First-principles data

Task: estimate the r2SCAN+rVV10 result for the (11-26) surface of CuPt-ordered In2SbAs (space group R3m).
Answer: surface energy 0.7 J/m²

Task: estimate the DFT-HSE06 result for Cs2ZrSe3 (space group Cmcm, no. 63).
Answer: computed least direct gap 2.14 eV and computed band gap with spin-orbit coupling 2.12 eV

Task: estimate the DFT-r2SCAN result for Nb at infinite dilution in ZrTi4N (space group C2/c, no. 15).
Answer: heat of solution of Nb 0.13 eV, heat of solution of Nb at saturation 0.13 eV and change of volume by one atom of Nb -4.5 Å³

Q: What does DFT-HSE06 give for Na4ThMo4O16 (space group I41/a, no. 88)?
A: The computed band gap is 5.4 eV.

Task: estimate the a hydrogen-like model (on r2SCAN's band mass) result for Al replacing Zn in chalcopyrite ZnSiP2 (space group I-42d, no. 122) (remark: a hydrogen-like estimate).
Answer: defect's donor level, below the conduction-band bottom 0.04 eV and defect's deepest level, from the nearer band edge 0.04 eV

Task: estimate the r2SCAN+rVV10 result for the (20-21) surface of HfP (space group P-6m2).
Answer: surface energy 1.9 J/m²

Task: estimate the DFT-r2SCAN result for Gd2Mo3O12 (space group P-421m, no. 113) (remark: the magnetic order is undecided).
Answer: net moment 0.0 μB per atom

Task: estimate the r2SCAN+rVV10 result for Na2BaTa2O7 (space group I4/mmm).
Answer: net moment 0.0 μB per atom

Q: What does DFT-r2SCAN give for a (100) slab of ZrTe2 (space group Fd-3m, no. 227) (remark: on (100), nearest to Te and Zr)?
A: The energy of CH4's fragments side by side in r2SCAN is 1.32 eV.

Q: What does DFT-r2SCAN give for Ac3Rh2 (space group R-3c, no. 167)?
A: The bulk modulus is 44 GPa.

Task: estimate the DFT-HSE06 result for NaNdW2O8 (space group I-4).
Answer: energy of formation -2.5 eV per atom

Q: What does DFT-r2SCAN give for Ca3GeSi2O9 (space group P-1, no. 2)?
A: The energy of formation is -3.0 eV per atom.

Task: estimate the DFT-r2SCAN result for Y2Zr2N3 (space group C2/m, no. 12).
Answer: shear modulus 106 GPa and Young's modulus 260 GPa

Q: What does DFT-r2SCAN give for a (100) slab of Y6Mg5Sn (space group Cmmm, no. 65)?
A: The work function is 3.7 eV.

Q: What does an optimally tuned hybrid (PBE-based, with a spin-orbit correction) give for Tl2CdTe2 (space group P21/c, no. 14)?
A: The computed excess of the least direct gap over the band gap, by the optimally tuned hybrid is 0.28 eV.

Task: estimate the DFT-HSE06 result for BaC2O4·H2O (space group C2/m, no. 12).
Answer: computed least direct gap 5.10 eV, computed band gap with spin-orbit coupling 4.92 eV, density 3.38 g/cm³ and energy above competing phases 65 meV/atom

Q: What does DFT-r2SCAN give for FeCo4Ga3 (space group P4/mmm, no. 123)?
A: The bulk modulus is 187 GPa.

Q: What does DFT-r2SCAN give for Fe4Pt5Zn (space group C2/m, no. 12)?
A: The volume is 14 Å³ per atom.

Task: estimate the r2SCAN+rVV10 result for Ag2SnSeS2 (space group Cmc21, no. 36).
Answer: density 5.26 g/cm³, energy above competing phases 40 meV/atom and cohesive energy 3.39 eV/atom

Q: What does DFT-r2SCAN give for Ta3Co5 (space group Cmcm, no. 63) (remark: the magnetic order is undecided)?
A: The net moment is 0.0 μB per atom.

Q: What does DFT-r2SCAN give for TmPaO4 (space group P4/mmm, no. 123)?
A: The density is 10.26 g/cm³ and the energy above competing phases is -146 meV/atom.

Task: estimate the DFT-HSE06 result for As2P2S7 (space group P21/c).
Answer: computed least direct gap 3.40 eV

Task: estimate the DFT-r2SCAN result for B at infinite dilution in InHf3N2 (space group P63/mmc, no. 194).
Answer: heat of solution of B on N's site -1.46 eV, heat of solution of B on N's site at saturation -0.01 eV and change of volume by one atom of B on N's site 6.1 Å³

Q: What does r2SCAN+rVV10 give for the (10-10) surface of TlCuTe (space group P-6m2)?
A: The surface energy is 0.4 J/m².

Q: What does DFT-r2SCAN give for a neutral missing S atom in Chevrel-phase Mo3S4 (at the S-rich extreme)?
A: The defect formation energy is 2.7 eV.

Task: estimate the DFT-r2SCAN result for Cu at infinite dilution in Ti2CN (space group P4/mmm, no. 123).
Answer: heat of solution of Cu 2.97 eV, heat of solution of Cu at saturation 2.97 eV, change of volume by one atom of Cu 8.8 Å³ and excess of the heat at saturation over that from the element 0.00 eV

Q: What does DFT-r2SCAN give for CaYSi2 (space group Pmma, no. 51)?
A: The net moment is 0.0 μB per atom.

Q: What does r2SCAN+rVV10 give for Hg3BeSe4 (space group I-42m, no. 121)?
A: The energy of formation is -0.4 eV per atom.

Task: estimate the r2SCAN+rVV10 result for La2O(CN2)2 (space group C2/c, no. 15).
Answer: energy of formation -1.5 eV per atom

Q: What does r2SCAN+rVV10 give for a (116) slab of CdSn2As2 (space group I41/amd, no. 141)?
A: The surface energy is 0.5 J/m².

Q: What does DFT-r2SCAN give for Mg16TaNb31O96 (space group P1, no. 1)?
A: The energy of formation is -3.0 eV per atom.

Task: estimate the DFT-r2SCAN result for Ta2Al (space group I4/mcm).
Answer: shear modulus 117 GPa and Young's modulus 292 GPa